DFT results

Crystal & Symmetry & Case & Method & Remark & Result \\
\hline
Hf$_{3}$VCN$_{3}$ & No. 38 & applied [010]–[001] shear of +1.5% & PET-OMat-S (machine-learned potential) & - & E(ε) − E(0) 1.102 meV atom⁻¹; shear stress τ 2.089 GPa \\
double perovskite Cs$_{2}$AgInF$_{6}$ & - & - & PBEsol & doubtful & m$_{h}$* (harmonic average over directions) 1.886 m_0 \\
Pt2S2SeTe & Cm & -3% uniaxial strain along [100] & LDA & - & average volume per atom 18.7 Å^3/atom \\
ScAlN2 & P-6m2 & - & r²SCAN0 & - & theoretical bandgap energy 3.87 eV \\
Li$_{7}$TaO$_{6}$ & No. 146 & - & HSE06 & - & theoretical direct band gap 6.319 eV \\
InNbCGe & R3m & - & PBE & - & electronic density of states near the Fermi level (within about 0.2 eV) 0.456 states/eV per atom; mean magnitude of the group velocity on the Fermi surface 5.531 10⁵ m/s \\
HfTiSiGe & No. 51 & - & PBEsol & - & electronic density of states near the Fermi level (within about 0.4 eV) 0.587 states/eV per atom \\
MgZn2Te3 & Imm2 & +1% biaxial strain in the (001) plane & r2SCAN & - & m$_{h}$* (harmonic average over directions) 0.297 m_0; E(ε) − E(0) 1.045 meV atom⁻¹; mean biaxial stress (tension positive) 0.546 GPa \\